Simulation summary

Within PBEsol ΔSCF on r2SCAN+rVV10 geometries, a surface Cu atom (bonded to 9 Cu, and to O of the adsorbate; 0.1 Å above the adsorbate-free surface's top heavy atom; one of 2 alike) beside intact adsorbed Si(nPr)(OMe)3 on bare Cu(111) (coverage 0.67 per nm²) (remark: its lab check passed, but had no case like this) is found to have a Cu 2p3/2 binding energy (referenced to the Fermi level, calibrated to one measured line) of 932.46 eV and a Cu 2p3/2 chemical shift referenced to the substrate's own Cu 2p3/2 line of -0.35 eV.

Within r2SCAN with HSE06 band edges, interstitial Cl in B-Nb2O5 (C2/c) (in the growth that favours it most, with chemical potentials relative to the elements of -1.2 eV for Cl) (remark: a lower state may be missing; not checked against measurements) is found to have a formation energy in the +3 charge state with the Fermi level at the valence band maximum of -1.01 eV, a formation energy in the +2 charge state with the Fermi level at the valence band maximum of 0.81 eV, a formation energy in the +1 charge state with the Fermi level at the valence band maximum of 1.83 eV, a formation energy in the 0 charge state with the Fermi level at the valence band maximum of 4.94 eV, a formation energy in the -1 charge state with the Fermi level at the valence band maximum of 7.19 eV and a ΔH_f (E_F = E_VBM + E_g/2) of 3.86 eV.

one absorbed water molecule (undissociated or split into a hydroxyl pair) in amorphous InGaZnO4 at a reduced mass density of 4.75 g/cm³ (at a site beside a void where it rests at charge 0 as two hydroxyls, with O bonded to In at 2.08 Å, In at 2.10 Å, and O bonded to In at 2.03 Å) was studied in HISS (remark: a learned potential made the glass; not checked against measurements, and a related check on crystals missed; one site in one model), where its energy difference ΔE (two hydroxyls minus intact molecule) equals -0.63 eV.

Within ωB97M-V//ωB97X-D3(BJ), gas-phase negative ion formation via e⁻ + CoF(OH) → Co(OH)⁻ + F (remark: not checked against measurements) is found to have a 0 K thermochemical threshold energy of 4.24 eV.

Within r2SCAN+rVV10, a surface Si atom (bonded to 2 O and C, and to C of the adsorbate; 1.8 Å below the adsorbate-free surface's top heavy atom) beside reacted AlMe3 (split into C2H6Al (on O) and CH3 (on Si)) on amorphous SiO2 with 4.1 Si-CH3 per nm² (coverage 0.69 per nm²) (remark: one small patch, and a learned potential made the glass; other products may be lower) is found to have a shortest Si–O bond of 1.64 angstrom, a maximum bond distance r_max(Si–O) of 1.66 angstrom, a length of the Si–C bond of 1.86 angstrom and a substrate–adsorbate bond distance d(Si–C) of 1.86 angstrom.

A Rh atom occupying a Ge lattice site (Rh_{Ge}) in tetragonal GeSi3 (P-4m2, tetragonal) (alloy with an ordered atomic arrangement) was studied in DD-RSH-CAM (remark: this method missed its lab check on levels), where its photoluminescence linewidth at 300 K for recombination of a conduction-band electron with the defect in charge state +1 equals 0.20 eV.

Within rev-vdW-DF2, the band of the rock of CH3 bonded to N (mixed with the antisymmetric deformation of CH3 bonded to N; the highest in wavenumber of 3 such; 3 modes per cell) at the reacting site after the step O-H* + Hf(NMe2)4 → O-Hf(NMe2)3* + HNMe2 on dimerized Ge(100)-(2×1) slab with one Ge–OH and one Ge–H bond per dimer (all Ge–OH on the same side of the row) (in-plane cell area of 1.3 nm²) (remark: not checked against measurements; the product may have lower forms) is found to have an IR band intensity per simulation cell (electric field along the surface normal) of 13 km/mol.

Within RPBE//rev-vdW-DF2, adsorbed CH3C(C)CH3 on Si-terminated Mo5Si3(110) (remark: the same calculation in rev-vdW-DF2 missed its lab check) is found to have a formation energy ΔE_f with respect to gaseous CH4 and H2 of 4.18 eV.